compound & symmetry & case & functional & result \\
\hline
bixbyite indium sesquioxide & - & In-site Al, charge +1, spin 1/2, on the In site with 6 O at a mean 2.19 Å, about C2 symmetry, nucleus: In with 6 O at 2.16 to 2.33 Å, 2.33 Å from the atom with the most spin, mean of 2 alike & HSE06 & quadrupolar coupling constant C$_Q$ of ¹¹⁵In 181 MHz; η$_{EFG}$ 0.52; N↑ − N↓ in the atom's Voronoi cell -0.004 electrons; s-orbital spin population in the atom's PAW sphere -0.002 electrons; spin-up minus spin-down p occupation in the atom's PAW sphere -0.003 electrons \\
InGaZnO4 & P2/m & Co on Ga's site, Ga and Zn ordered in rows, charge 0, spin 2, about Cs symmetry, nucleus: In with 6 O at 2.16 to 2.24 Å, 3.66 Å from the atom with the most spin & HSE06 & quadrupolar coupling constant C$_Q$ of ¹¹⁵In 190 MHz; η$_{EFG}$ 0.46; N↑ − N↓ in the atom's Voronoi cell 0.000 electrons; s-orbital spin population in the atom's PAW sphere -0.001 electrons; N$_d$↑ − N$_d$↓ in the atom's PAW sphere 0.001 electrons \\